Computed values

When a free-standing 0.43 nm diameter [110] nanowire of TaAs (I41md) (4 atoms per repeat, as Ta2As2) is calculated with r2SCAN meta-GGA, the broken-bond fraction of the ideal bulk-truncated structure (bulk bonds ≤ 3.13 Å) is 50 % and the fraction of undercoordinated atoms in the ideal bulk-cut structure is 100 %.
We ran r2SCAN meta-GGA on a free-standing 0.73 nm diameter [0001] nanowire of Os (P63/mmc) (13 atoms per repeat) and found that its broken-bond fraction of the ideal bulk-truncated structure (bulk bonds ≤ 3.21 Å) is 35 % and its fraction of undercoordinated atoms in the ideal bulk-cut structure is 92 %.
When an unsupported nanowire of diameter 1.21 nm with its axis along [100], made of rhodium (Fm-3m, cubic) (32 atoms per repeat) is calculated with r2SCAN meta-GGA, the broken-bond fraction of the ideal bulk-truncated structure (bulk bonds ≤ 3.23 Å) is 22 % and the fraction of undercoordinated atoms in the ideal bulk-cut structure is 62 %.
We ran r2SCAN meta-GGA on an unsupported nanowire of diameter 0.44 nm with its axis along [001], made of molybdenum disilicide (I4/mmm, tetragonal) (9 atoms per repeat, as Mo3Si6) and found that its broken-bond fraction of the ideal bulk-truncated structure (bulk bonds ≤ 3.13 Å) is 53 % and its fraction of undercoordinated atoms in the ideal bulk-cut structure is 100 %.
We ran r2SCAN meta-GGA on a free-standing 0.86 nm diameter [110] nanowire of NiAl (Pm-3m) (20 atoms per repeat, as Al10Ni10) and found that its broken-bond fraction of the ideal bulk-truncated structure (bulk bonds ≤ 2.97 Å) is 30 % and its fraction of undercoordinated atoms in the ideal bulk-cut structure is 80 %.
We ran r2SCAN meta-GGA on an unsupported nanowire of diameter 0.65 nm with its axis along [100], made of cobalt monosilicide (P213, cubic) (14 atoms per repeat, as Co7Si7) and found that its broken-bond fraction of the ideal bulk-truncated structure (bulk bonds ≤ 2.75 Å) is 36 % and its fraction of undercoordinated atoms in the ideal bulk-cut structure is 86 %.
When an unsupported nanowire of diameter 0.96 nm with its axis along [100], made of IrAl (Pm-3m, cubic) (16 atoms per repeat, as Al8Ir8) is calculated with r2SCAN meta-GGA, the broken-bond fraction of the ideal bulk-truncated structure (bulk bonds ≤ 3.11 Å) is 27 % and the fraction of undercoordinated atoms in the ideal bulk-cut structure is 75 %.
When an unsupported nanowire of diameter 0.44 nm with its axis along [0001], made of tantalum nitride (P-6m2, hexagonal) (4 atoms per repeat, as Ta2N2) is calculated with r2SCAN meta-GGA, the broken-bond fraction of the ideal bulk-truncated structure (bulk bonds ≤ 2.67 Å) is 50 % and the fraction of undercoordinated atoms in the ideal bulk-cut structure is 100 %.
When an unsupported nanowire of diameter 0.58 nm with its axis along [010], made of rhodium silicide (Pnma, orthorhombic) (6 atoms per repeat, as Rh3Si3) is calculated with r2SCAN meta-GGA, the broken-bond fraction of the ideal bulk-truncated structure (bulk bonds ≤ 2.89 Å) is 42 % and the fraction of undercoordinated atoms in the ideal bulk-cut structure is 100 %.
When an unsupported nanowire of diameter 0.42 nm with its axis along [100], made of cobalt disilicide (Fm-3m, cubic) (6 atoms per repeat, as Co2Si4) is calculated with r2SCAN meta-GGA, the broken-bond fraction of the ideal bulk-truncated structure (bulk bonds ≤ 2.76 Å) is 50 % and the fraction of undercoordinated atoms in the ideal bulk-cut structure is 100 %.
We ran r2SCAN meta-GGA on an unsupported nanowire of diameter 2.1 nm with its axis along [111], made of aluminum (Fm-3m, cubic) (151 atoms per repeat) and found that its broken-bond fraction of the ideal bulk-truncated structure (bulk bonds ≤ 3.38 Å) is 13 % and its fraction of undercoordinated atoms in the ideal bulk-cut structure is 44 %.
We ran r2SCAN meta-GGA on an unsupported nanowire of diameter 0.49 nm with its axis along [111], made of tantalum (Im-3m, cubic) (3 atoms per repeat) and found that its broken-bond fraction of the ideal bulk-truncated structure (bulk bonds ≤ 3.44 Å) is 57 % and its fraction of undercoordinated atoms in the ideal bulk-cut structure is 100 %.
We ran r2SCAN meta-GGA on an unsupported nanowire of diameter 1.72 nm with its axis along [001], made of copper dialuminide (I4/mcm, tetragonal) (78 atoms per repeat, as Al52Cu26) and found that its broken-bond fraction of the ideal bulk-truncated structure (bulk bonds ≤ 3.06 Å) is 13 % and its fraction of undercoordinated atoms in the ideal bulk-cut structure is 41 %.
We ran r2SCAN meta-GGA on an unsupported nanowire of diameter 0.99 nm with its axis along [100], made of niobium phosphide (I41md, tetragonal) (16 atoms per repeat, as Nb8P8) and found that its broken-bond fraction of the ideal bulk-truncated structure (bulk bonds ≤ 3.06 Å) is 23 % and its fraction of undercoordinated atoms in the ideal bulk-cut structure is 62 %.
When an unsupported nanowire of diameter 1.31 nm with its axis along [111], made of gold (Fm-3m, cubic) (55 atoms per repeat) is calculated with r2SCAN meta-GGA, the broken-bond fraction of the ideal bulk-truncated structure (bulk bonds ≤ 3.5 Å) is 22 % and the fraction of undercoordinated atoms in the ideal bulk-cut structure is 65 %.
We ran r2SCAN meta-GGA on an unsupported nanowire of diameter 0.78 nm with its axis along [110], made of silver (Fm-3m, cubic) (8 atoms per repeat) and found that its broken-bond fraction of the ideal bulk-truncated structure (bulk bonds ≤ 3.48 Å) is 33 % and its fraction of undercoordinated atoms in the ideal bulk-cut structure is 88 %.
When an unsupported nanowire of diameter 0.84 nm with its axis along [100], made of iridium (Fm-3m, cubic) (15 atoms per repeat) is calculated with r2SCAN meta-GGA, the broken-bond fraction of the ideal bulk-truncated structure (bulk bonds ≤ 3.27 Å) is 32 % and the fraction of undercoordinated atoms in the ideal bulk-cut structure is 80 %.
We ran DFT (PBEsol) on a free-standing 0.58 nm diameter [0001] nanowire of Co (P63/mmc) (10 atoms per repeat) and found that its broken-bond fraction of the ideal bulk-truncated structure (bulk bonds ≤ 2.92 Å) is 40 % and its fraction of undercoordinated atoms in the ideal bulk-cut structure is 100 %.
We ran r2SCAN meta-GGA on a free-standing 0.86 nm diameter [111] nanowire of W (Im-3m) (10 atoms per repeat) and found that its broken-bond fraction of the ideal bulk-truncated structure (bulk bonds ≤ 3.3 Å) is 31 % and its fraction of undercoordinated atoms in the ideal bulk-cut structure is 80 %.
When a free-standing 1.31 nm diameter [111] nanowire of Al3Sc (Pm-3m) (56 atoms per repeat, as Al42Sc14) is calculated with r2SCAN meta-GGA, the broken-bond fraction of the ideal bulk-truncated structure (bulk bonds ≤ 3.47 Å) is 22 % and the fraction of undercoordinated atoms in the ideal bulk-cut structure is 66 %.
We ran r2SCAN meta-GGA on an unsupported nanowire of diameter 0.48 nm with its axis along [110], made of ruthenium monosilicide (Pm-3m, cubic) (6 atoms per repeat, as Ru3Si3) and found that its broken-bond fraction of the ideal bulk-truncated structure (bulk bonds ≤ 3.03 Å) is 57 % and its fraction of undercoordinated atoms in the ideal bulk-cut structure is 100 %.
We ran r2SCAN meta-GGA on a free-standing 0.48 nm diameter [2-1-10] nanowire of MoP (P-6m2) (4 atoms per repeat, as Mo2P2) and found that its broken-bond fraction of the ideal bulk-truncated structure (bulk bonds ≤ 2.94 Å) is 50 % and its fraction of undercoordinated atoms in the ideal bulk-cut structure is 100 %.
We ran r2SCAN meta-GGA on a free-standing 0.96 nm diameter [100] nanowire of TiN (Fm-3m) (32 atoms per repeat, as Ti16N16) and found that its broken-bond fraction of the ideal bulk-truncated structure (bulk bonds ≤ 2.54 Å) is 17 % and its fraction of undercoordinated atoms in the ideal bulk-cut structure is 75 %.
We ran DFT (PBEsol) on an unsupported nanowire of diameter 1.01 nm with its axis along [100], made of platinum (Fm-3m, cubic) (21 atoms per repeat) and found that its broken-bond fraction of the ideal bulk-truncated structure (bulk bonds ≤ 3.32 Å) is 27 % and its fraction of undercoordinated atoms in the ideal bulk-cut structure is 76 %.
We ran r2SCAN meta-GGA on an unsupported nanowire of diameter 0.79 nm with its axis along [0001], made of palladium silicide (P-62m, hexagonal) (12 atoms per repeat, as Pd8Si4) and found that its broken-bond fraction of the ideal bulk-truncated structure (bulk bonds ≤ 3.06 Å) is 33 % and its fraction of undercoordinated atoms in the ideal bulk-cut structure is 75 %.
When a free-standing 0.77 nm diameter [110] nanowire of TaP (I41md) (14 atoms per repeat, as Ta7P7) is calculated with r2SCAN meta-GGA, the broken-bond fraction of the ideal bulk-truncated structure (bulk bonds ≤ 3.03 Å) is 29 % and the fraction of undercoordinated atoms in the ideal bulk-cut structure is 86 %.
When an unsupported nanowire of diameter 0.48 nm with its axis along [2-1-10], made of niobium disilicide (P6222, hexagonal) (6 atoms per repeat, as Nb2Si4) is calculated with r2SCAN meta-GGA, the broken-bond fraction of the ideal bulk-truncated structure (bulk bonds ≤ 3.14 Å) is 53 % and the fraction of undercoordinated atoms in the ideal bulk-cut structure is 100 %.
We ran r2SCAN meta-GGA on an unsupported nanowire of diameter 0.75 nm with its axis along [100], made of titanium disilicide (Fddd, orthorhombic) (with a the shortest axis and c the longest, 15 atoms per repeat, as Ti5Si10) and found that its broken-bond fraction of the ideal bulk-truncated structure (bulk bonds ≤ 3.06 Å) is 32 % and its fraction of undercoordinated atoms in the ideal bulk-cut structure is 87 %.
When an unsupported nanowire of diameter 0.6 nm with its axis along [111], made of Mo3Al (Pm-3n, cubic) (16 atoms per repeat, as Al4Mo12) is calculated with r2SCAN meta-GGA, the broken-bond fraction of the ideal bulk-truncated structure (bulk bonds ≤ 3.32 Å) is 47 % and the fraction of undercoordinated atoms in the ideal bulk-cut structure is 100 %.
We ran r2SCAN meta-GGA on an unsupported nanowire of diameter 0.77 nm with its axis along [100], made of nickel monosilicide (Pnma, orthorhombic) (20 atoms per repeat, as Ni10Si10) and found that its broken-bond fraction of the ideal bulk-truncated structure (bulk bonds ≤ 2.72 Å) is 30 % and its fraction of undercoordinated atoms in the ideal bulk-cut structure is 80 %.
We ran r2SCAN meta-GGA on an unsupported nanowire of diameter 1.02 nm with its axis along [100], made of niobium arsenide (I41md, tetragonal) (16 atoms per repeat, as Nb8As8) and found that its broken-bond fraction of the ideal bulk-truncated structure (bulk bonds ≤ 3.16 Å) is 23 % and its fraction of undercoordinated atoms in the ideal bulk-cut structure is 62 %.
We ran r2SCAN meta-GGA on an unsupported nanowire of diameter 0.57 nm with its axis along [111], made of niobium (Im-3m, cubic) (4 atoms per repeat) and found that its broken-bond fraction of the ideal bulk-truncated structure (bulk bonds ≤ 3.45 Å) is 50 % and its fraction of undercoordinated atoms in the ideal bulk-cut structure is 100 %.